According to DFT (PBEsol), LaRuNi in Imma, no. 74 has a bulk modulus of 138 GPa.
At the DFT (r2SCAN) level, V3W5 in Im-3m, no. 229 (+0.75% biaxial strain parallel to (110)) shows a density of states within about 0.2 eV of the Fermi level of 0.563 states/eV per atom, an energy relative to the unstrained cell of 2.237 meV/atom and a mean in-plane stress, positive in tension of 3.102 GPa.